Calculated properties

Crystal  System  Functional  Remark  F 1s binding energy (referenced to the vacuum level of the adsorbate-free surface, calibrated to one measured line) [eV]
α-cristobalite SiO2 (101) with silanol number α_OH = 4.9 nm⁻² (single silanols)  F atom (in C5HCuF6O2; bonded to C; one of 6 alike) of the adsorbed product of the step O-H* + Cu(hfac)2 → O-Cu(hfac)* + Hhfac, coverage 0.61 per nm²  r2SCAN ΔSCF on r2SCAN+rVV10 geometries  its lab check passed, but had no case like this; the product may have lower forms  694.22